{"formula": "LaAgTe2", "sg": "No. 166", "xc": "DFT-PBE", "density [g/cm³]": 6.573, "mean distance to the nearest neighbour [Å]": 3.145, "lattice constant a [Å]": 4.629, "lattice constant c [Å]": 20.50, "mean distance from the Ag site to its 6 nearest neighbours [Å]": 3.116}
{"formula": "W2Nb5TiC4", "sg": "No. 6", "case": "+0.8% uniaxial strain parallel to [001]", "xc": "PET-MAD-S 1.6 (machine-learned potential)", "volume [Å³/atom]": 13.5}